First-principles data

r2SCAN meta-GGA gives Sc2MgRh5B2 (P4/mbm) a nearest neighbours (Rh–B) of 2.16 Å, a nearest neighbours (Sc–B) of 2.64 Å and a nearest neighbours (Mg–Rh) of 2.66 Å. HSE06 hybrid DFT gives C₃H₁₀N₁₀O₂ (P-1) a calculated least direct gap of 4.39 eV and a calculated band gap with spin-orbit coupling of 4.39 eV. r2SCAN meta-GGA predicts that Mn₂Ir₅GaB₂ (P4/mbm) has a states at Fermi level with spin-orbit coupling of 0.25 per eV per atom. r2SCAN+U gives NaFeF₃ (Cmcm) an electrons per atom (filled shells, Fe 3d) of 6.1, a band centre from the valence band top (filled shells, Fe 3d) of -3.42 eV, an electrons per atom (filled shells, F 2p) of 5.8 and a band centre from the valence band top (filled shells, F 2p) of -5.16 eV. r2SCAN meta-GGA predicts that KEuO₂ (P6₃/mmc) has a quadrupole coupling size (O) of 0.931 MHz and a highest NQR line (O) of 0.279 MHz. r2SCAN meta-GGA gives YNi₂Cu₁₀ (Fmmm) a reflectance (450 nm) of 59 %, a reflectance (550 nm) of 62 %, a reflectance (633 nm) of 62 % and a reflectance (650 nm) of 63 %. r2SCAN meta-GGA gives NbPd₉Cu₂ (P4/mmm) a unscreened plasma energy of free electrons of 3.40 eV, a least unscreened plasma energy over polarisations of 3.22 eV, a lowest plasmon of 8.37 eV, a plasmonic quality −ε1/ε2 at 633 nm of 0.33, a sunlight absorbed by an opaque piece of 34 % and a daylight through a 10 nm film of 18 %. r2SCAN meta-GGA gives Ir-193 Moessbauer spectrometry of Mg₂Ta₂FeCoIr₂ (P-4m2) a mean isomer shift against Ir metal of 1.62 mm/s.